{"formula": "the gas-phase reaction Li(dmap) → Li + dmap", "case": "dmap: 1-dimethylamino-2-propoxo", "xc": "PBE0-D3(BJ)", "remark": "not checked against measurements", "bond dissociation enthalpy at 298 K [kJ/mol]": 384.9, "reaction entropy at 298 K and 1 bar [J/(mol K)]": 136}
{"formula": "decomposition of adsorbed Ti(NH)Br₂ to adsorbed TiBr₂ and adsorbed NH on N/Ti-terminated TiN(100)", "xc": "rev-vdW-DF2", "remark": "this method missed its lab check; the saddle has no imaginary mode on a rigid slab; the barrier may be too low, as DFT didn't follow the whole path", "activation barrier from the adsorbed reactant [eV]": 2.67}
{"formula": "cubic cobalt disilicide", "sg": "Fm3̄m", "case": "gold diffusion via vacancies, on Si's site, paired with a vacancy of Si", "xc": "optB86b-vdW on r2SCAN geometries", "remark": "not checked against measurements; activation energies built on it missed their lab check", "migration barrier (in all three dimensions) [eV]": 1.22, "top of the highest hop in which the guest moves (above the lowest guest-vacancy pair) [eV]": 1.22}
{"formula": "amorphous oxide with a metal composition of In:Ga:Zn = 3:1:1", "case": "In atom (bonded to 5 O; 3.64 Å from the defect) at an O vacancy holding one H (charge -1; as H on metal; the missing O was bonded to 2 In and 1 Zn; nearest metals In at 1.6 Å, In at 2.1 Å, In at 2.2 Å, Zn at 2.6 Å and Zn at 3.1 Å)", "xc": "r2SCAN", "remark": "not checked against measurements; a learned potential made the glass; it may ionize in a larger cell; metals trap two of the electrons, and in HSE06 such forms are almost never as stable as charge +1; without the cell's charged background, about 0.2 eV higher per unit of positive charge; with the core hole its sign may differ", "initial-state In 1s binding-energy shift (relative to its element's mean in the defect-free film) [eV]": -0.20, "initial-state In 1s binding-energy shift (relative to the same atom without the defect) [eV]": -0.02}
{"formula": "2H-molybdenum ditelluride", "sg": "P6₃/mmc", "case": "boron dopant on a tellurium site (B_Te)", "xc": "r2SCAN+rVV10 with HSE06 band edges", "remark": "a further charge may be stable", "highest stable charge [e]": 0.00, "lowest stable charge [e]": -1}
{"formula": "diamond cubic silicon", "case": "iron at an interstitial site (Feᵢ), charge 0, spin 1, about Td symmetry, nucleus: Si with 4 Si at 2.35 to 2.38 Å and 1 Fe at 2.74 Å, 2.74 Å from the atom with the most spin, mean of 6 alike", "xc": "HSE06", "net spin on the atom (in its Voronoi cell) [electrons]": -0.041, "net s spin on the atom (in its PAW sphere) [electrons]": 0.001, "net p spin on the atom (in its PAW sphere) [electrons]": -0.013, "net d spin on the atom (in its PAW sphere) [electrons]": 0.001}
{"formula": "cubic aluminum", "sg": "Fm3̄m", "case": "Be replacing Al at the peak of the γ-surface path for a 1/6[112̄] displacement on (111)", "xc": "RPBE on r2SCAN geometries", "remark": "not checked against measurements", "segregation energy (on the site nearest the fault plane, negative if bound) [eV]": 0.020, "segregation energy (on the lowest site near the fault, negative if bound) [eV]": -0.011}
{"formula": "the gas-phase dissociative ionization e⁻ + OiPr → Me2CO + H⁺ + 2 e⁻", "case": "parent molecule: isopropoxyl radical", "xc": "CCSD(T)//ωB97X-D3(BJ)", "remark": "not checked against measurements", "thermochemical threshold energy at 0 K [eV]": 14.03}
{"formula": "vapor-phase conversion of SiH₂Cl₂ and AlCl₃ into SiHCl₃ and AlHCl₂ by exchange of ligands", "xc": "transition-state theory with Eckart tunneling on ωB97M-V//ωB97X-D3(BJ)", "remark": "not checked against measurements", "log10 of the reaction probability per collision (100 °C, high-pressure limit)": -14.7, "log10 of the reaction probability per collision (200 °C, high-pressure limit)": -12.8, "log10 of the reaction probability per collision (300 °C, high-pressure limit)": -11.6, "log10 of the reaction probability per collision (400 °C, high-pressure limit)": -10.7}
{"formula": "O adatom on the Mo(110) surface with an initial O areal density of 6.8 nm⁻²", "case": "1.75 nm² cell", "xc": "RPBE//rev-vdW-DF2", "remark": "the same calculation in rev-vdW-DF2 missed its lab check on clean surfaces", "formation energy (against H2O(g) and H2(g)) [eV]": -0.97}
{"formula": "amorphous In-Ga-Zn oxide (In:Ga:Zn = 2:1:1)", "case": "In atom (bonded to 5 O; to 6 O without the defect; 2.62 Å from the defect) at an O vacancy (charge +2; the missing O was bonded to 3 In and 1 Zn; nearest metals In at 2.4 Å, Zn at 2.5 Å, In at 2.6 Å, In at 2.6 Å and In at 3.4 Å)", "xc": "r2SCAN", "remark": "such values missed their lab check, which had only other elements; a learned potential made the glass", "quadrupole coupling C_Q of ¹¹⁵In [MHz]": 256, "field-gradient asymmetry η": 0.67}
{"formula": "dried amorphous SiO2, with strained, exposed Si and 1.4 free OH per nm²", "case": "C atom (bonded to 3 F and C) of intact adsorbed CF3COOH, coverage 0.69 per nm²", "xc": "r2SCAN on r2SCAN+rVV10 geometries", "remark": "one small patch, and a learned potential made the glass; the surface is metastable, as it has a lower form; at best metastable, as a reacted form is lower; less sure, as electrons probably drifted into a level that the hole pulls down", "Bader charge of C (with the core hole, counting its charge) [e]": 0.95, "adsorbate's gain of Bader electrons with the core hole (which overstates the charge transfer)": 0.13}